FePt2Ni (P4/mmm), +1.5% biaxial strain in the (001) plane, other dimensions held by r2SCAN+SOC -> magnetic moment per atom 1.28 μB per atom
AtBr2F (Cmc21) by r2SCAN+D3(BJ) -> CBM effective mass 1.02 mₑ
tetragonal YRhC (P4$_2$/mmc, #131), lattice parameters set to YCoC values by HSE06 -> bulk modulus K 175 GPa
As5P, sheet by r2SCAN (remark: doubtful: it relaxed to a cell whose proportions differ from the given one's by over 8%) -> electron affinity (EA) 3.79 eV
orthorhombic CoPtNi$_2$Si$_5$ (Imm2, #44) by N12 -> cell volume per atom 13.1 Å3/atom
orthorhombic Cu$_2$InBSe$_4$ (Fmm2, #42) by revTPSS -> calculated VBM–CBM gap 0.00 eV
tetragonal DyPtSb (I-4m2, #119), under uniaxial strain of +2% in the [001] direction by rMS-RPBEl -> magnetic moment per atom 0.00 μB per atom
monoclinic GeH$_3$BCl$_5$NSi (P2$_1$/m, #11) by HSE06+D3(BJ) -> CBM effective mass 2.40 mₑ
tetragonal SrMgSb (I4/mmm, #139) by PBEsol -> mass density 4.484 g/cm^3, mean nearest-neighbour distance 3.167 angstrom, lattice parameter along the a axis 4.562 angstrom, c 16.63 angstrom, mean distance between the strontium site and the 9 closest atoms 3.451 angstrom
tetragonal Cd$_7$STe$_6$ (I-4m2, #119) by PBEsol+D3 -> CBM effective mass 0.06 mₑ
tetragonal La$_2$Ir$_3$CuTl$_4$ (P-4m2, #115) by HSE06 -> softest optical mode frequency at q = 0 (negative if unstable) 14.09 cm⁻¹
orthorhombic TiGe (Cmmm, #65) by HSE06 (remark: without LO-TO splitting) -> highest phonon wavenumber at q = 0 (without LO–TO splitting) 298 cm⁻¹
tetragonal Pb$_2$HfO$_4$ (I4/mmm, #139), P = 12 GPa by evGW0@PBEsol -> calculated min. direct gap 2.388 eV
tetragonal Sc$_2$NiCu$_2$ (I4/mmm, #139) by PBEsol -> cell volume per atom 14.8 Å3/atom
tetragonal MgTiN$_2$ (I-42d, #122) by MACE-MPA-0 (machine-learned potential) -> c$_{44}$ 84.16 GPa, Poisson's ratio ν$_H$ in the Hill approximation 0.323, polycrystalline P-wave velocity 8.270 km/s, transverse sound velocity v$_t$ of the polycrystalline aggregate 4.225 km/s, Θ$_D$ (elastic) 603.0 K
TaW3S5Te3 (P3m1) by rMS-RPBEl -> electronic density of states near the Fermi level (within about 0.4 eV) 0.223 states/eV per atom
monoclinic ordered Mg$_{0.5}$Zn$_{0.5}$O (Cm, #8), under biaxial strain of +1.6% in the (001) plane, other dimensions fixed by PET-OMat-S (machine-learned potential) -> total energy per atom referenced to zero strain 5.155 meV/atom, average in-plane stress (tensile positive) 4.083 GPa
Sc2Ge2O5 (P-3m1) by r2SCAN (remark: doubtful: it includes the strain energy of another functional's geometry) -> ΔH$_f$ -2.26 eV per atom
rhombohedral InGa$_2$B$_2$Bi$_5$ (R3m, #160), ε$_{biax}$ = +3.6% in the (0001) plane by rVV10 -> electronic density of states near the Fermi level (within about 0.2 eV) 0.222 states/eV per atom
hexagonal Mg$_4$Pt$_2$GaSn (P-6m2, #187) by LAK (remark: doubtful: it includes the strain energy of another functional's geometry) -> ΔH$_f$ -0.61 eV per atom
HfZrTi2Si8 (Pm), -0.8% biaxial strain in the (100) plane by SevenNet-l3i5 (machine-learned potential) -> total energy per atom referenced to zero strain 1.151 meV/atom, average in-plane stress (tensile positive) -1.495 GPa
monoclinic TlH$_3$Cu$_2$S$_2$O$_{10}$ (C2/m, #12) by r2SCAN -> mass density 4.649 g/cm^3, mean nearest-neighbour distance 1.479 angstrom, lattice parameter along the a axis 9.010 angstrom, unit-cell parameter b 6.399 angstrom, c 7.774 angstrom, angle β between the conventional lattice vectors a and c 117.1 deg
rhombohedral SiI$_3$ (R-3, #148) by HSE06+D3 -> bulk modulus K 4 GPa
tetragonal Nb$_2$VCr (P4/mmm, #123) by r2SCAN -> softest optical mode frequency at q = 0 (negative if unstable) 108.6 cm⁻¹
orthorhombic SrSn$_3$Ti$_4$O$_{12}$ (Amm2, #38) by r2SCAN (remark: doubtful) -> CBM effective mass 1.31 mₑ
tetragonal VCoCd$_2$ (P4/mmm, #123) by MACE-MPA-0 (machine-learned potential) -> Hill shear modulus 43.37 GPa, E$_{VRH}$ 114.7 GPa, max. Γ phonon freq. (computed cell) 241.4 cm⁻¹, Poisson's ratio ν$_H$ in the Hill approximation 0.322, polycrystalline P-wave velocity 4.415 km/s, transverse sound velocity v$_t$ of the polycrystalline aggregate 2.264 km/s
tetragonal VPO$_5$ (P4$_2$/mbc, #135), +2% [001] uniaxial strain, lateral dimensions fixed by WC -> total energy per atom referenced to zero strain 2.951 meV/atom, uniaxial normal stress (compression negative) 3.832 GPa
tetragonal RuCo$_3$Pt$_2$Ni$_2$ (P-4m2, #115), P = 4 GPa by r2SCAN (remark: doubtful) -> cell volume per atom 12.3 Å3/atom
trigonal KYZnCl$_6$ (P312, #149) by PET-OMat-S (machine-learned potential) -> bulk modulus K 16 GPa
Ni2MnGa (I4/mmm), at 5 GPa by PBEsol (remark: doubtful: the average over energy may be far from the value at the Fermi level itself, and can even change the other way) -> electronic density of states near the Fermi level (within about 0.2 eV) 0.457 states/eV per atom, electron spin polarization in an energy window around E$_F$ 3.99 %
InAlO3 (R3c), -3% biaxial strain in the (10-10) plane, other dimensions held by HSE06 -> calculated VBM–CBM gap 4.34 eV
MnPt2Se6 (C2/m), spins alternating (001) planes by HSE06 -> magnetic moment per atom 0.00 μB per atom